Simulation summary

Formula & Space group & Functional & Volume [Å³ per atom] \\
\hline
Au2HgSiTe4 & I-42m & r²SCAN+D4 & 31 \\